DFT results

[DFT-PBEsol] Al2B6Ta [R-3m, #166] (remark: doubtful: the cell and its end members may not have kept one structure): energy relative to the composition-weighted average of AlB2 and TaB2 in their P6/mmm forms = 29.24 meV per atom